DFT results

With r²SCAN+rVV10 shifted to the HSE06 gap, we obtain for C$_{10}$H$_{6}$O$_{4}$ (space group Fdd2, no. 43) a refractive index n (λ → ∞) of 1.86, an electronic dielectric constant of 3.46, a real refractive index (589 nm) of 1.96, a long-wavelength Δn of 0.432, a Δn at 589 nm of 0.531 and an Abbe no. of 9.8. Calculations on Sr$_{6}$SnO$_{8}$ (space group Fm-3m, no. 225) with r²SCAN yield an average Bader charge of Sr of 1.56 e, an average Bader charge of Sn of 2.42 e and an average Bader charge of O of -1.47 e.